Calculated properties

r²SCAN with semicore states gives an O atom (bonded to 2 In and 1 Ga at 1.84 to 2.13 Å) in non-crystalline In–Ga–Zn oxide with [In]:[Ga]:[Zn] = 4:2:3 (melt-quench model no. 1, without defects) (remark: such values missed their lab check; a learned potential made the glass) a quadrupole coupling C_Q of ¹⁷O of 4.69 MHz.
r2SCAN gives an O atom (bonded to 1 In and 3 Ga; 2.94 Å from the defect) at interstitial H (charge -1; as H on metal; nearest metals Zn at 1.6 Å, In at 1.9 Å, Zn at 2.9 Å, In at 3.1 Å and Ga at 3.2 Å) in a-InGaZnO₄ (cooling rate 270 K/ps) (remark: such values missed their lab check; a learned potential made the glass; usually not the lowest form at this charge) a quadrupole coupling C_Q of ¹⁷O of 0.98 MHz and a field-gradient asymmetry η of 0.28.
r2SCAN gives an O atom (bonded to 3 In and 1 Zn; 3.13 Å from the defect) at interstitial H (charge -1; as H on metal; nearest metals Zn at 1.7 Å, In at 2.0 Å, Ga at 2.7 Å, In at 3.2 Å and In at 3.3 Å) in amorphous In-Ga-Zn oxide (In:Ga:Zn = 2:1:1) (remark: such values missed their lab check; a learned potential made the glass; usually not the lowest form at this charge) a quadrupole coupling C_Q of ¹⁷O of 1.77 MHz and a field-gradient asymmetry η of 0.80.
r2SCAN predicts that an O atom (bonded to 3 Ga; 2.43 Å from the defect) at an O vacancy holding two H (charge 0; as two H on metals; the missing O was bonded to 4 Ga; nearest metals Ga at 1.8 Å, Ga at 2.1 Å, Ga at 2.2 Å, Ga at 2.3 Å and Ga at 3.2 Å) in amorphous Ga2O3 (remark: such values missed their lab check; a learned potential made the glass) has a quadrupole coupling C_Q of ¹⁷O of 7.49 MHz and a field-gradient asymmetry η of 0.13.
LAK on r²SCAN geometries predicts that an O atom (bonded to 1 Ga and 3 Zn; 3.41 Å from the defect) at an O vacancy holding two H (charge +2; as one H on metal and a hydroxyl; the missing O was bonded to 1 Ga and 2 Zn; nearest metals Ga at 1.8 Å, Zn at 1.9 Å, Zn at 2.9 Å, Ga at 3.3 Å and Zn at 3.4 Å) in non-crystalline In–Ga–Zn oxide with [In]:[Ga]:[Zn] = 1:1:4 (remark: such values missed their lab check; a learned potential made the glass) has a quadrupole coupling C_Q of ¹⁷O of 3.35 MHz.
r2SCAN gives an O atom (bonded to 1 In and 3 Zn; 2.90 Å from the defect) at interstitial H (charge -1; as H on metal; nearest metals Zn at 1.6 Å, Zn at 1.9 Å, In at 2.7 Å, Zn at 2.9 Å and Zn at 2.9 Å) in a-InZnO (In:Zn = 1:3) (remark: such values missed their lab check; a learned potential made the glass; usually not the lowest form at this charge; includes a lasting rearrangement of the glass) a quadrupole coupling C_Q of ¹⁷O of 2.56 MHz and a field-gradient asymmetry η of 0.40.
HSE06 on r²SCAN geometries predicts that an O atom (bonded to 3 In and 1 Zn; 3.84 Å from the defect) at an O vacancy holding one H (charge +1; as H on metal; the missing O was bonded to 1 In and 3 Zn; nearest metals In at 2.0 Å, Zn at 2.1 Å, Zn at 2.2 Å, Zn at 2.7 Å and Zn at 3.2 Å) in non-crystalline In–Ga–Zn oxide with [In]:[Ga]:[Zn] = 3:1:1 (remark: such values missed their lab check; a learned potential made the glass) has a quadrupole coupling C_Q of ¹⁷O of -3.20 MHz.
r2SCAN gives an O atom (bonded to 2 In and 1 Ga; to 2 In, 1 Ga and 1 Zn without the defect; 3.05 Å from the defect) at interstitial H (charge -1; as a hydroxyl; nearest metals Zn at 2.5 Å, In at 2.6 Å, Ga at 2.6 Å, Zn at 2.6 Å and Zn at 2.7 Å) in amorphous In-Ga-Zn oxide (In:Ga:Zn = 2:1:2) (remark: such values missed their lab check; a learned potential made the glass; it may ionize in a larger cell; metals trap two of the electrons, and in HSE06 such forms are almost never as stable as charge +1) a quadrupole coupling C_Q of ¹⁷O of 4.46 MHz and a field-gradient asymmetry η of 0.60.